Simulation summary

HISS run on interstitial H near the interface of Si4O5N2 on Si(001), 1.3 Å into the Si from interface 1, bonded to 1 Si at charge +1, bonded to 1 Si at charge -1 (remark: one site in one model; includes a wider rearrangement of the stack; not converged with the cell's size; its depth differs with its charge; the same calculation in HSE06 missed its lab check) finished: +1/-1 CTL with respect to the VBM of Si = 0.76 eV